## CaMoO4(001)/tetragonal ZrO2(001) junction
r2SCAN+rVV10 results
work of separation W_sep: 2.08 J m-2
shortest interatomic distance across the interface: 2.36 Å
potential step due to the interface dipole: -0.711 eV

## P63mc ZnO(11-20) on Immm CsS(011)
r2SCAN+rVV10 results
work of separation W_sep: 0.666 J m-2
shortest interatomic distance across the interface: 2.41 Å
potential step due to the interface dipole: 2.28 eV